Computed values

Calculations on BaB2S4 in #9 with hybrid DFT (HSE06) yield a calculated band-gap energy of 3.59 eV.
Calculations on Sc2MgH2 in #139 with DFT (r2SCAN) yield a calculated band-gap energy of 0.00 eV.
Calculations on Bi6TiO8(PO4)2 in #5 with HSE06, with r2SCAN's spin-orbit correction yield a calculated absorber band gap in the cell of 4.15 eV.
With DFT (r2SCAN), we obtain for NiMn2S4 in #227 a density of 4.18 g/cc, a decomposition energy ΔEd (compound minus competing phases) of 3 meV/atom, a cohesive energy Ec of 4.10 eV/atom and a density of states at the Fermi level of 0.36 per eV per atom.
Calculations on Sc3PtGe3 in #12 with PBEsol+DMFT at 600 K with a fixed double counting yield a magnetic-ion PDOS normalized to the total DOS at the poorer DMFT gap edge (0 when the gap is absent or determined by a wide band) of 0.00 %.
With DFT (r2SCAN), we obtain for Sc2ZnN in #194 a bulk elastic modulus of 105 GPa.
Calculations on SrCa3O4 in #221 with HISS yield a calculated electronic band gap at the HISS level of 5.88 eV and a calculated excess of the smallest direct bandgap over the fundamental bandgap at the HISS level of 0.00 eV.
Calculations on LaPt2GaSi in #129 with DFT (r2SCAN) yield an atomic volume of 18.9 Å³/atom.